Crystal, Space group, Case, Functional, Remark, Result
"monoclinic HfO2(001) after amination, with 3.8 bridging NH2 and 3.8 bridging OH per nm²", -, "etch step *Hf + *NH2 + HF(g) + NH3(g) → *Hf-F + NH3(g) + NH3(g) (HF turning NH2 into NH3, with NH3 as the proton's relay), cell area 1.06 nm²", rev-vdW-DF2//r²SCAN+rVV10, "not checked against measurements; a better way to the gas may need less; a lower path may exist; the surface is metastable, as it has a lower form", largest cumulative energy rise from any state to a later one on the reaction and desorption pathway 1.47 eV
amorphous In-Ga-Zn oxide (In:Ga:Zn = 2:2:1), -, "O atom (bonded to 2 In and 1 Ga; 3.07 Å from the defect) at interstitial H (charge -1; as H on metal; nearest metals In at 1.8 Å, In at 1.9 Å, Ga at 2.7 Å, Ga at 3.2 Å and In at 3.4 Å)", r²SCAN, such values missed their lab check; a learned potential made the glass; usually not the lowest form at this charge, C_Q (e²qQ/h) of ¹⁷O 5.31 MHz; electric field gradient asymmetry parameter 0.57
gaseous Ru(EtCp)(CO), -, name: carbonyl(ethylcyclopentadienyl)ruthenium, ωB97M-V//ωB97X-D3(BJ), -, GS spin multiplicity 2
alpha-germanium telluride, -, Co_i center, r²SCAN+rVV10 with HSE06 band edges, a lower state may be missing; a further charge may be stable; this method missed its lab check, most positive stable charge 1 e; lowest stable charge state q -1 e
Mo(C6H6)(NH3) adsorbed on Mo/N-terminated β-Mo2N(001), -, -, rev-vdW-DF2, "close to its periodic image, so may depend on the cell's size; some starts fell apart, so it may be short-lived", "shortest molybdenum-molybdenum bond from adsorbate to surface 2.33 Å; smallest bond length between C of the adsorbate and Mo of the surface 2.23 Å; r_max(C–C), adsorbate-internal bonds 1.50 Å; r(Mo–C) within the adsorbate 2.27 Å; r(Mo–H) within the adsorbate 2.12 Å; r(Mo–N) within the adsorbate 2.24 Å"
H/Si(110) at a coverage of one H on every top-layer Si atom, -, "etch step (*Si)(*SiH)2SiH + HCl(g) → (*SiH)2SiHCl + *SiH (HCl breaking the Si-Si back bond), in-plane cell area of 1.25 nm²", RPBE//r²SCAN+rVV10, not checked against measurements, initial-state adsorption energy E_ad (negative for binding) 0.03 eV; ΔE (separated reactants → product) 0.01 eV
gaseous SrCp⁺, -, "singlet, cation of: (cyclopentadienyl)strontium", ωB97X-D3(BJ), -, distance from central Sr to ligand C 2.638 Å
a 5-atom Nb cluster on Ru(0001), -, unreacted with the surface, GGA-PBEsol, the same calculation in r2SCAN+rVV10 missed its lab check, energy of the heaped or upright form less the flat-lying form 1.51 eV
Si2N2O, Cmc21, "vacancy of N next to interstitial H, charge +1, spin 1/2, about C1 symmetry, nucleus: N with 3 Si at 1.70 to 1.73 Å, 3.17 Å from the atom with the most spin", HSE, this charge is never the stable one, ¹⁴N isotropic hyperfine coupling constant 17.1 MHz; ¹⁴N anisotropic hyperfine constant b (A∥ = a + 2b) 2.78 MHz; ¹⁴N nuclear quadrupole coupling constant -2.23 MHz; asymmetry parameter η 0.24; site spin magnetisation (Voronoi-cell integration) 0.055 electrons; PAW-sphere s spin population of the atom 0.006 electrons
WSi2 (tungsten disilicide), #139, "C11b structure, uniaxial compression along [100], all other stress components relaxed", r²SCAN, past the first instability in r2SCAN, change in volume when compressed to 12% strain -6.0 %; change in volume when compressed to 14% strain -6.3 %; change in volume when compressed to 14.5% strain -6.2 %
"aqueous conversion of [MgCl(OH)(H2O)4] (octahedral, singlet) to [MgCl(OH)(H2O)2] (tetrahedral, singlet)", -, water gained or lost referenced to the liquid, r²SCAN-D4/SMD//B3LYP-D4 with no outer waters, not checked against measurements, ΔG⦵ at 25 °C 8.1 kJ mol⁻¹
"Sc,Nb-codoped polar orthorhombic ZrO2 (Pca2₁) with 3.12% Sc and 3.12% Nb on the cation sites", -, "stress-free, one Zr30ScNbO64 SQS, monodomain, 1 = long axis, 3 = polarization direction with fluorite as the nonpolar reference", LDA, not checked against measurements, elastic stiffness constant C11 400 GPa; elastic stiffness constant C22 391 GPa; elastic stiffness constant C33 372 GPa; elastic stiffness constant C23 132 GPa; elastic stiffness constant C13 127 GPa; elastic stiffness constant C12 164 GPa
pristine surface of amorphous InGaZnO4, -, "C atom (in C2H5; bonded to 2 H and C, and to In of the surface) of reacted ZnEt2 (split into C2H5Zn (on O) and C2H5 (on In)), 0.86 nm⁻² coverage", PBEsol ΔSCF on r²SCAN+rVV10 geometries, "its lab check passed, but had no case like this; one small patch, and a learned potential made the glass; other products may be lower", "C 1s binding energy (referenced to the vacuum level of the adsorbate-free surface, calibrated to one measured line) 289.91 eV"
C54 TiSi2, Fddd, "Ga on Ti's site next to a vacancy of Ti, in the lowest form on its migration path", RPBE, not checked against measurements, "lowest eigenvalue of the elastic dipole tensor (positive for lattice expansion) -5.0 eV; P_2, elastic dipole tensor eigenvalue with P_1 ≤ P_2 ≤ P_3 (positive for expansion) 1.8 eV; largest eigenvalue of the defect force-dipole tensor (positive when the defect expands the lattice) 4.8 eV"
"indium zinc oxide (amorphous, 1 In per 1 Zn)", -, "Zn atom (bonded to 5 O; to 4 O without the defect; 2.64 Å from the defect) at interstitial H (charge +1; as a hydroxyl; nearest metals Zn at 2.5 Å, In at 2.6 Å, In at 2.6 Å, Zn at 2.6 Å and Zn at 2.9 Å)", LAK on r²SCAN geometries, such values missed their lab check; a learned potential made the glass; includes a lasting rearrangement of the glass, QCC C_Q for Zn-67 15.0 MHz
amorphous In-Ga-Zn oxide (In:Ga:Zn = 5:1:6), -, "Zn atom (bonded to 4 O at 1.98 to 2.08 Å), defect-free, quenched sample 4", r²SCAN, such values missed their lab check; a learned potential made the glass, QCC C_Q for Zn-67 12.6 MHz; electric field gradient asymmetry parameter 0.06
4H-silicon carbide, -, "Ti_Si center, substitutional 2a site bonded to 4 C, mean bond length at the site 1.88 Å, chemical-potential limit that minimises the formation energy, μ_Ti − μ_Ti(elemental) = -1.97 eV, μ_Si − μ_Si(elemental) = -0.59 eV", r²SCAN with HSE06 band edges, not checked against measurements, charge-state 0 formation energy (E_F at the VB maximum) 2.29 eV; charge-state -1 formation energy (E_F at the VB maximum) 5.53 eV; charge-state -2 formation energy (E_F at the VB maximum) 9.32 eV; energy of defect formation with the Fermi level at the gap centre 2.29 eV
alpha-alumina, -, P_Al center, HSE, the host's gap may be too narrow, (+2/0) defect level above the top of the valence band 4.73 eV; (+2/0) defect level below the bottom of the conduction band 3.38 eV; (-2/-4) defect level above the top of the valence band 7.17 eV; (-2/-4) defect level below the bottom of the conduction band 0.94 eV
reaction cyclo[CCCHCHCH]* → CCHCHCHC* on Al-terminated γ-TiAl(110), -, -, rev-vdW-DF2, this method missed its lab check, "E_TS − E_IS, with the adsorbed reactant as initial state 0.24 eV"
amorphous HfO2 on an amorphous In3GaZn2O8 substrate, -, O atom (bonded to 4 Hf at 2.09 to 2.51 Å; 1.9 Å into the amorphous HfO2 from the interface) in a stack, HSE, one small model of the interface, q_IAO(O) in the ground state -0.80 e
the reaction Ir(MeCp)(cod)* → Ir(cyclo[CCH2CH2CHCHCH2CH2CH])(MeCp)* + H* on Ir(211), -, "cod: 1,5-cyclooctadiene", RPBE//rev-vdW-DF2, this method puts whole depositions too far uphill, reaction energy at infinite separation of the adsorbed species -1.44 eV
reaction of CH3C(O)OOH with SnH3(GeH3) in water to give CH3COOH and SnH3(OGeH3), -, "un-ionized molecules at 1 M in pure water, without explicit solvation", ωB97M-V/C-PCM//B3LYP-D4, checked against only a few measurements, ΔG_rxn at 25 °C -323.5 kJ mol⁻¹
wurtzite AlN with Y on 8.33% of the cation sites, -, "(0001) film at -2% biaxial strain, one quasi-random Al44Y4N48 cell, single domain", GGA-PBEsol, not checked against measurements, "e33 piezoelectric coefficient 1.39 C m⁻²; e31 piezoelectric coefficient -0.78 C m⁻²; e15 piezoelectric coefficient -0.52 C m⁻²; e31,f piezoelectric coefficient of a substrate-clamped film -1.27 C m⁻²"
first transition state in the aqueous oxidation of the Si-H bond of SiH2(SiH3)-H (a cluster model of silicon) by HO2⁻, -, "3 further explicit waters, etchant at 1 mol/L, multistep oxidation; at this point: Si-O forms", ωB97M-V/SMD//B3LYP-D4, -, Wiberg bond order (WBO) of the silicon–hydrogen bond to the leaving group 0.93; intrinsic atomic orbital partial charge on the central silicon atom 0.46 e; partial charge on the leaving hydrogen from intrinsic atomic orbital analysis -0.16 e; WBI of the forming Si–O bond 0.18
β-silicon nitride, -, "Si_i center, charge -1, spin 1/2, about Cs symmetry, nucleus: N with 3 Si at 1.73 to 1.75 Å, 2.96 Å from the atom with the most spin, mean of 2 alike", r²SCAN on HSE06 geometries, in a test radical the isotropic part was over 25% off the all-electron value, ¹⁴N isotropic hyperfine coupling constant 3.66 MHz; ¹⁴N anisotropic hyperfine constant b (A∥ = a + 2b) 1.29 MHz
HfO2/SiO2 on Si0.75Ge0.25(001) strained to Si, -, "Si dangling bond (backed by two Ge and one O) (charge 0; spin moment 1 μB; 0.4 Å into the Si0.75Ge0.25 from the Si0.75Ge0.25/SiO2 interface at the channel's lower face; nearest its centre are Si at 0.0 Å, O at 1.6 Å and Ge at 2.4 Å) in a stack", PBEsol on HSE06 geometries, atoms' shifts narrowly missed their lab check; one small model of the interface; the alloy is an ordered stand-in, change in initial-state Si 2p binding energy caused by the defect at one atom 4.0 Å from its centre -0.01 eV; change in initial-state Ge 2p binding energy caused by the defect at one atom 4.0 Å from its centre 0.00 eV; change in initial-state Si 2p binding energy caused by the defect at one atom 4.1 Å from its centre 0.00 eV; defect-induced O 1s BE shift without final-state effects (mean of 2 atoms 4.1 Å from the defect center) 0.01 eV; change in initial-state O 1s binding energy caused by the defect at one atom 4.2 Å from its centre -0.02 eV; change in initial-state Si 2p binding energy caused by the defect at one atom 4.2 Å from its centre 0.00 eV
Cu at the bcc Mo Σ13 (431)[-111] symmetric tilt boundary, -, Γ = 1/1.01 atoms/nm², r²SCAN, only its sign was checked against measurements, "Rice-Wang embrittlement energy per solute atom, signed negative for embrittlers and positive for cohesion enhancers, solute at its lowest-energy site on either fracture surface -0.58 eV; Δ(2γ_int), solute at its most stable site on either fracture surface -0.09 J/m²"
cubic boron nitride, -, "(O_N–V_B) defect complex, energetically preferred configuration in each charge state", r²SCAN, not checked against measurements, (-1/-2) defect level above the top of the valence band 2.38 eV; pressure coefficient of the (-1/-2) transition level relative to the valence band maximum 6 meV/GPa; ∂(E_CBM − ε(-1/-2))/∂P -3 meV/GPa
wurtzite GaN, P63mc, "F on N's site, neutral, F relaxed off the site, like an interstitial beside a vacancy, 1e20 defects/cm³, averaged over directions", PBEsol (partly with r²SCAN force constants) + T-matrix and Boltzmann transport, the same calculation in r2SCAN missed its lab check, κ_lat(200 K) 101 W/m-K; κ_lat(400 K) 63.0 W/m-K; κ_lat(600 K) 47.7 W/m-K
the aqueous cleavage of the Ta-O bond of TaO(OH)2-OTaO(OH)2 (a cluster model of Ta2O5) by HO2⁻ (keeping its O-O bond), -, "3 further explicit waters, etchant at 1 mol/L, a path on which the metal first binds the new group", ωB97M-V/C-PCM//B3LYP-D4, "this method missed its lab check; includes the metal's uptake of water; the metal may hold too few waters; forms with a further bridge, which can be much lower, were left out", "ΔG of the reactant complex vs. separated reactants (25 °C) -120.4 kJ mol⁻¹; G(first intermediate) − G(separated reactants) at 25 °C (intermediate with the bond intact and a new non-water group on the metal) -174.3 kJ mol⁻¹; relative Gibbs energy ΔG of INT2 (bond uncleaved, incoming non-water group bound to the metal, 25 °C, separated reactants as zero) -164.0 kJ mol⁻¹; Gibbs free energy at 25 °C of the 3rd activated complex (Ta-O bond making plus 2 hydrogen transfers) minus that of the isolated reactants -154.2 kJ mol⁻¹; Gibbs free energy of the third intermediate (bond intact, new non-water ligand on the metal) relative to the separated reactants at 25 °C -190.1 kJ mol⁻¹; ΔG_PC relative to isolated reactants (T = 25 °C) -139.1 kJ mol⁻¹"
"wurtzite AlN alloyed with Ca and Zr at 25% and 25% of the cation sites, respectively", -, "fully relaxed, single Al24Ca12Zr12N48 SQS", r²SCAN+rVV10, -, mean in-plane Born effective charge of Al (plane normal to c) 2.69 e; average Born effective charge of Al along the c axis 2.79 e; mean in-plane Born effective charge of Ca (plane normal to c) 2.20 e; average Born effective charge of Ca along the c axis 2.26 e; mean in-plane Born effective charge of Zr (plane normal to c) 3.80 e; average Born effective charge of Zr along the c axis 4.03 e
gas-phase reaction Si(NMe2)4 + NH3 → Si(NH2)(NMe2)3 + HNMe2, -, -, r²SCAN-D4//PBE0-D3(BJ), not checked against measurements; the barrier from the reactants' complex may be much higher, "one-step enthalpic barrier at 298 K, measured from the isolated reactants 139.3 kJ mol⁻¹"